Computed values

HSE06+SOC run on zinc sulphide (space group P3m1, No. 156), holes finished: Seebeck coefficient at 300 K (doping 1e+18 per cm³) = 542 μV/K, Seebeck coefficient at 300 K (doping 1e+19 per cm³) = 347 μV/K, Seebeck coefficient at 300 K (doping 1e+20 per cm³) = 176 μV/K, Seebeck coefficient at 300 K (doping 1e+21 per cm³) = 61 μV/K
r²SCAN+SOC run on hafnium pentatelluride (space group Cmcm, No. 63), electrons in the conduction band (remark: The undoped crystal's own electrons and holes change the coefficient by 10 μV/K or more up to 10¹⁹ per cm³ at 300 K, up to 10²⁰ at 600 K and up to 10²⁰ at 900 K, and the second set's often at heavier doping and lower temperature too. Those values hang on the overlap, and on giving electrons and holes the same relaxation time. r2SCAN can close a real gap. HSE06 gives these bands a gap of 0.06 eV) finished: highest power factor over relaxation time (300 K) = 93 ×10¹⁰ W/(m K² s)
r²SCAN+rVV10 with HSE06 band edges run on Fm3̄m lead selenide (110)/I4̄2d copper aluminum disulfide (110) (remark: this method missed its lab check) finished: conduction offset (film less substrate) = -2.44 eV
r2SCAN run on La₆PdZn (space group I4/mmm, No. 139) finished: highest NQR line (Zn) = 2.43 MHz
r2SCAN run on hexagonal tantalum diboride, dilute F on the B site (remark: with a chemical potential of -0.46 eV for the replaced atom) finished: heat of solution from its element = 0.57 eV
r²SCAN+SOC run on MnCoRh₄Ga₂ (space group P4/mmm, No. 123) finished: orbital moments (spins along c, Mn) = 0.019 μB, orbital moments (spins along c, Co) = 0.094 μB, orbital moments (spins along c, Rh) = 0.021 μB, orbital moments (spins along a, Mn) = 0.021 μB, orbital moments (spins along a, Co) = 0.094 μB, orbital moments (spins along a, Rh) = 0.017 μB
HSE06+SOC run on LiBeP (space group P4/nmm) finished: undoped Seebeck coefficient (900 K) = -35 μV/K
r²SCAN+U run on Sr₂VO₄ (space group C2/m, No. 12) finished: nearest neighbours (V–O) = 1.87 Å, nearest neighbours (Sr–O) = 2.45 Å
r²SCAN+SOC run on Mn₂CoSb (space group Imm2, No. 44) finished: orbital moments (spins along b, Sb) = 0.003 μB, orbital moments (spins along a, Sb) = 0.003 μB
r²SCAN with HSE06 band edges run on Sr₂PO₃N (space group Pnma, No. 62), S on the N site, optimal growth conditions for forming the defect finished: formation energy with Fermi level at valence band top (charge +1) = -0.17 eV
r²SCAN+SOC run on Ba₃RhO₅ (space group P4/mbm, No. 127) finished: magnetic anisotropy constant = -0.30 MJ/m³, magnetic anisotropy energy = -0.30 meV per magnetic atom
r²SCAN+rVV10 run on bismuth(0001)/ZrO2-ended barium zirconate (001) finished: spacing = 3.14 Å
HSE06+SOC run on tricalcium phosphate (space group R3̄m, No. 166), electrons in the conduction band finished: Seebeck coefficient at 600 K (doping 1e+18 per cm³) = -591 μV/K, Seebeck coefficient at 600 K (doping 1e+19 per cm³) = -397 μV/K, Seebeck coefficient at 600 K (doping 1e+20 per cm³) = -231 μV/K, Seebeck coefficient at 600 K (doping 1e+21 per cm³) = -110 μV/K
r2SCAN run on Nb5Au2 (space group I4/mmm), 197Au Mössbauer spectrum finished: quadrupole splitting (Au) = -1.14 mm/s, field gradient Vzz (Au) = -10.7 ×10²¹ V/m², field gradient's asymmetry (Au) = 0.00
GW (G0W0@r²SCAN) run on Ag3PSe4 (space group Pmn21) finished: calculated band gap = 1.55 eV
HSE06 run on Si₄₂.₈₆N₅₇.₁₄ glass, Ni on the Si site (remark: this method failed its lab check in oxides; a learned potential made the glass) finished: standard deviation over sites of the transition level above valence band (-1/-2) = 0.25 eV, standard deviation over sites of the transition level above valence band (-2/-3) = 0.11 eV
r²SCAN+U run on NiIrO4 (space group I41md) finished: field gradient Vzz (Ir) = -22.9 ×10²¹ V/m², field gradient's asymmetry (Ir) = 0.54
r2SCAN run on Sc₃Mn₃Al₇Si₅ (space group P6₃/mmc, No. 194) (remark: The state that began with all its spins parallel has moments of quite other sizes, and lies 6.0 meV per spin above this order in r2SCAN, which is far less than in the model. So its spins don't follow the model, and none of these values can be relied on) finished: Curie Weiss temperature = -82 K
r2SCAN run on amorphous Ga23Se70Te7 finished: static dielectric constant = 13.343
r²SCAN+rVV10 run on CaSbTe₂F (space group P4/nmm, No. 129) finished: quadrupole coupling size (Sb) = 45.7 MHz, highest NQR line (Sb) = 13.7 MHz
r2SCAN run on Sc₆IrP₂ (space group P6̄2m, No. 189) finished: spin wave stiffness = 372 meV Å², exchange stiffness = 3.1 pJ/m
r²SCAN+SOC run on MnCo₂Zn (space group P4/mmm, No. 123) finished: orbital moments (spins along c, Mn) = 0.017 μB, orbital moments (spins along a, Mn) = 0.011 μB
r²SCAN+SOC run on Hf₅FeZn₄ (space group P4/mmm, No. 123) finished: orbital moments (spins along a, Fe) = 0.030 μB
r2SCAN run on NiPdAuIn (space group Pmmm, No. 47) finished: field gradient Vzz (Au) = -13.5 ×10²¹ V/m², field gradient's asymmetry (Au) = 0.32, quadrupole coupling size (Au) = 178 MHz, highest NQR line (Au) = 90.6 MHz